{"formula": "UFe6Ge6", "sg": "P6/mmm, hexagonal", "xc": "rVV10", "remark": "doubtful", "heat of formation [eV atom⁻¹]": -0.10}
{"formula": "GaNi2Al", "sg": "Fm-3m, cubic", "xc": "rMS-RPBEl", "heat of formation [eV atom⁻¹]": -0.56}
{"formula": "NiRhPdGa", "sg": "F-43m, cubic", "xc": "WC", "remark": "doubtful: it includes the strain energy of another functional's geometry", "heat of formation [eV atom⁻¹]": -0.34}
{"formula": "Sb3Ga4P6As", "sg": "R3m", "xc": "vdW-DF3-opt1", "remark": "doubtful: it includes the strain energy of another functional's geometry", "heat of formation [eV atom⁻¹]": 0.00}
{"formula": "Mg3Pt3Zn2", "sg": "Immm", "xc": "DFT (r2SCAN)", "heat of formation [eV atom⁻¹]": -0.73}
{"formula": "Cd8SeTe7", "sg": "Fmm2, orthorhombic", "xc": "DFT-PBEsol", "heat of formation [eV atom⁻¹]": -0.39}
{"formula": "Ni4Cu3", "sg": "I4/mmm", "xc": "MS-B86bl", "remark": "doubtful: it includes the strain energy of another functional's geometry", "heat of formation [eV atom⁻¹]": 0.10}
{"formula": "Hf4CO2N", "sg": "P4/mmm, tetragonal", "xc": "DFT (r2SCAN)", "heat of formation [eV atom⁻¹]": -1.99}
{"formula": "ZrPtSi", "sg": "P-62m, hexagonal", "xc": "DFT-PBEsol", "heat of formation [eV atom⁻¹]": -1.18}
{"formula": "Mo4Ag", "sg": "I4/m, tetragonal", "xc": "DFT-PBEsol", "heat of formation [eV atom⁻¹]": 0.35}
{"formula": "Ni2P2O7", "sg": "C2/m", "xc": "MS0", "remark": "doubtful: it includes the strain energy of another functional's geometry", "heat of formation [eV atom⁻¹]": -2.02}
{"formula": "ZrTiPd2Si2", "sg": "I-4, tetragonal", "xc": "PET-OMat-S (machine-learned potential)", "heat of formation [eV atom⁻¹]": -0.27}